## ZrAuCu in I4mm
SevenNet-0 (machine-learned potential) results
bulk modulus B0: 153 GPa

## CrCu2ScN in P4/mmm
DFT-HSE06 results
remark: doubtful
bulk modulus B0: 111 GPa

## CaMg3Te4 in Pm-3m
DFT-PBEsol results
bulk modulus B0: 47 GPa

## NaK3S2 in P-4m2
MACE-MPA-0 (machine-learned potential) results
bulk modulus B0: 17 GPa